DFT results

| crystal | symmetry | functional | result |
|---|---|---|---|
| Ti8C4O3 | C2/m | r²SCAN | elastic stiffness constant C44 124 GPa; elastic stiffness constant C55 142 GPa; elastic stiffness constant C66 142 GPa; elastic stiffness constant C15 3.8 GPa; elastic stiffness constant C25 0.5 GPa; elastic stiffness constant C35 7.7 GPa |
| Ca12PdZn6 | Im-3 | r²SCAN | dNN(Zn–Zn) 2.51 Å; shortest Ca–Zn distance 2.98 Å; shortest Ca–Pd distance 3.56 Å |